Calculated properties

DFT (PBEsol) gives Ta2NbCN2 [Ama2] a bulk modulus B of 304 GPa.
N12 predicts that orthorhombic Zr3AgAu5Al3 [Imm2, No. 44] has a cell volume per atom of 17.9 Å^3/atom.
rSCAN gives Hf3CN2 [I4/mmm] a cell volume per atom of 11.8 Å^3/atom.
DFT (r2SCAN) predicts that cubic SrMg4Sc [F-43m, No. 216] (+1.6% strain applied along the [110] axis) has a minimum optical phonon frequency ω_min at the Γ point (imaginary modes negative) of 113.6 1/cm.
DFT (PBEsol) gives rhombohedral VFe4AlSn2 [R-3m, No. 166] a cell volume per atom of 12.8 Å^3/atom.
DFT (r2SCAN) predicts that cubic Zn3Te2Cl2 [I2_13, No. 199] (remark: without LO-TO splitting) has a highest phonon wavenumber at q = 0 (without LO–TO splitting) of 244 1/cm.
DFT (r2SCAN) gives Mg2ScPd3 [P4/mmm] a DOS within ~0.2 eV of EF of 0.444 states/eV per atom.
DFT (r2SCAN) predicts that orthorhombic Ti5Pt [Cmmm, No. 65] has a formation energy from the elements of -0.37 eV/atom.
BEEF-vdW predicts that triclinic Al2SeSI2 [P-1, No. 2] has a formation energy from the elements of -0.96 eV/atom.
hybrid DFT (HSE06) gives orthorhombic ordered Hg0.75Zn0.25S0.5Te0.5 [Pmm2, No. 25] ((001) in-plane biaxial strain of +2.4%) a calculated electronic band gap of 0.30 eV.
optB88-vdW gives tetragonal TiMoSi [P4/nmm, No. 129] a DOS within ~0.2 eV of EF of 0.691 states/eV per atom.
DFT (PBEsol) predicts that trigonal SrGdAu2Ga2 [P-3m1, No. 164] has a formation energy from the elements of -0.76 eV/atom.
rVV10 gives YScZr [I4mm] a DOS within ~0.2 eV of EF of 1.495 states/eV per atom and a mean carrier speed at the Fermi energy of 2.377 10⁵ m/s.
vdW-DF-C09 predicts that trigonal RbLiCdF6 [P312, No. 149] has a cell volume per atom of 16.7 Å^3/atom.
SevenNet-0 (machine-learned potential) predicts that tetragonal SrCuAsF [P4/nmm, No. 129] (+2.25% shear deformation between [100] and [001]) (remark: without LO-TO splitting) has a highest phonon wavenumber at q = 0 (without LO–TO splitting) of 279 1/cm.
DFT (r2SCAN) predicts that monoclinic Na2Pt2P2SO7 [Cm, No. 8] has a cell volume per atom of 15.8 Å^3/atom.